Calculated properties

We ran r2SCAN molecular dynamics on one impact of a neutral 5 eV Cl atom on bare Ru(0001) surface (arriving at 90° to the surface plane, directed at a point 0.1 Å from the highest ruthenium atom, line of approach 0.10 Å from top Ru and 1.48 Å from Ru 2.0 Å down from the top, target at 0 K) (remark: one trajectory, not a mean) and found that its final KE of the retained atoms (t = 409 fs) is 3.24 eV, its change in potential energy ΔU at the end of the trajectory, t = 409 fs is -0.49 eV and its E_diss (damping into the surrounding solid, end of the 409 fs run) is 2.27 eV.
We ran r2SCAN molecular dynamics on one impact of a neutral 15 eV Ar atom on reconstructed clean β-Si3N4(0001) (incidence angle 0° from the normal, aimed 0.1 Å from the highest Si, line passing an Si (0.6 Å below the top) at 0.10 Å and an N (at the top) at 1.66 Å, 0 K) (remark: one trajectory, not a mean) and found that its final KE of the retained atoms (t = 198 fs) is 2.83 eV, its change in potential energy ΔU at the end of the trajectory, t = 198 fs is 4.00 eV and its E_diss (damping into the surrounding solid, end of the 198 fs run) is 6.13 eV.
We ran r2SCAN molecular dynamics on one impact of a neutral 25 eV He atom on bare W(100) surface (perpendicular impact, aimed 0.93 Å laterally from a surface W atom at the very top and 1.44 Å from a deeper W atom 1.5 Å beneath the top, 0 K slab) (remark: one trajectory, not a mean) and found that its final KE of the retained atoms (t = 422 fs) is 6.13 eV, its change in potential energy ΔU at the end of the trajectory, t = 422 fs is 14.10 eV and its E_diss (damping into the surrounding solid, end of the 422 fs run) is 4.99 eV.
When one impact of a neutral 50 eV Ar atom on fluorinated monoclinic HfO2(-111), with 18.3 F per nm², after adding 6.1 HF per nm² (incident along the normal, on a line that passes 1.12 Å from H 2.2 Å below the top and 0.58 Å from O 2.9 Å below the top, slab at 0 K) is calculated with r2SCAN molecular dynamics (remark: the total energy wasn't well conserved; one trajectory, not a mean), the final KE of the retained atoms (t = 273 fs) is 20.83 eV, the change in potential energy ΔU at the end of the trajectory, t = 273 fs is 17.34 eV and the E_diss (damping into the surrounding solid, end of the 273 fs run) is 12.88 eV.